DFT results

Q: What does MACE-MPA-0 (machine-learned potential) give for GaMn3Se8V in R3m (remark: without LO-TO splitting)?
A: The highest-frequency Γ mode without LO–TO splitting is 259 cm⁻¹.

Task: estimate the MACE-MPA-0 (machine-learned potential) result for Au2BiCo10In3 in Pmmm (remark: without LO-TO splitting).
Answer: highest-frequency Γ mode without LO–TO splitting 230 cm⁻¹

Q: What does rVV10 give for C16H6F4N2O2 in P21/c (remark: without LO-TO splitting)?
A: The highest-frequency Γ mode without LO–TO splitting is 3327 cm⁻¹.

Task: estimate the LDA result for MgSn3 in Pm-3m (remark: without LO-TO splitting).
Answer: highest-frequency Γ mode without LO–TO splitting 154 cm⁻¹

Task: estimate the PET-MAD-S 1.6 (machine-learned potential) result for TaV2Mo3 in I4/mmm (remark: without LO-TO splitting).
Answer: highest-frequency Γ mode without LO–TO splitting 252 cm⁻¹

Q: What does MACE-MPA-0 (machine-learned potential) give for CuO3Pt in R-3 (remark: without LO-TO splitting)?
A: The highest-frequency Γ mode without LO–TO splitting is 541 cm⁻¹.

Q: What does MACE-MPA-0 (machine-learned potential) give for CoNi2Pt2Rh in Cm (remark: without LO-TO splitting)?
A: The highest-frequency Γ mode without LO–TO splitting is 248 cm⁻¹.

Task: estimate the LDA result for CuPt-ordered GaP0.5As0.5 (1 GPa) (remark: without LO-TO splitting).
Answer: highest-frequency Γ mode without LO–TO splitting 367 cm⁻¹

Q: What does MACE-MPA-0 (machine-learned potential) give for Cr5Ni3 in Cmmm (remark: without LO-TO splitting)?
A: The highest-frequency Γ mode without LO–TO splitting is 264 cm⁻¹.

Q: What does PBEsol give for strontium calcium orthosilicate (SrCaSiO4) in Cmcm (remark: without LO-TO splitting)?
A: The highest-frequency Γ mode without LO–TO splitting is 803 cm⁻¹.

Task: estimate the MACE-MPA-0 (machine-learned potential) result for ZnNi5 in P-62m (remark: without LO-TO splitting).
Answer: highest-frequency Γ mode without LO–TO splitting 270 cm⁻¹

Q: What does SevenNet-l3i5 (machine-learned potential) give for ordered EuS0.5Te0.5 in Pmc21 (remark: without LO-TO splitting)?
A: The highest-frequency Γ mode without LO–TO splitting is 226 cm⁻¹.